| crystal | symmetry | system | functional | result | expt. |
|---|---|---|---|---|---|
| monoclinic CdGeI₄ | Pm | nanosheet, layer number N = 1 | DFT (LDA) | electron affinity 3.82 eV | - |
| MnGa2S4 | I-4 | neutral Ga vacancy (site 1 of 2), 35-atom cell, from the pure elements | PET-OMat-S (machine-learned potential) | E_form 3.83 eV | - |
| CdSe | - | (10-10) film, about 15 Å thick | DFT (PBEsol) | ionisation energy 5.68 eV | - |
| orthorhombic MoSeTe | Pmn2₁ | As incorporated on the Te sublattice (site 1 of 2), As doping level: 12.5% | r2SCAN+D3(BJ) | near-Fermi-level density of states (DOS, window half-width ≈ 0.4 eV) 0.301 states/eV per atom | - |
| wurtzite CdTe | P6₃mc | (101̄0) facet, 12.1 Å thin film | DFT (PBE) | mean distance to the closest neighbouring atom 2.816 Å; slab thickness between the outermost nuclei 10.00 Å; shortest interatomic distance 2.744 Å | - |
| galena (PbS) | Fm3̄m | (001) facet, 18.1 Å thin film | r2SCAN+rVV10 | ionisation energy 4.59 eV | PbS (Fm-3m): ionisation energy 5 eV (photoemission threshold) |
| MnPtSb | - | (110) film, about 11 Å thick, with Re for the outermost Mn | r2SCAN+rVV10 | near-Fermi-level density of states (DOS, window half-width ≈ 0.2 eV) 0.486 states/eV per atom; spin polarization P close to the Fermi level 38.53 %; maximum site-projected spin moment 4.221 Bohr magnetons | - |
| trigonal CaBa₂F₆ | P3̄m1 | (112̄0) facet, 6.3 Å thin film | WC | ionisation energy 5.89 eV | - |
| AlGaAs2 | Cm | - | DFT (PBEsol) | mean atomic volume 22.8 A^3/atom | - |
| rock-salt PbSe | Fm-3m | - | hybrid DFT (HSE06) | computed Eg (direct) 0.846 eV | smallest direct gap 0.29 eV (rocksalt, 300 K, direct) |
| hexagonal Zr₃Hf | P6̄m2 | (112̄0) facet, 6.4 Å thin film | DFT (PBEsol) | mean distance to the closest neighbouring atom 2.961 Å; slab thickness between the outermost nuclei 4.548 Å; shortest interatomic distance 2.945 Å | - |
| tetragonal Al₄Sr | I4/mmm | - | DFT (PBEsol) | near-Fermi-level density of states (DOS, window half-width ≈ 0.4 eV) 0.301 states/eV per atom | - |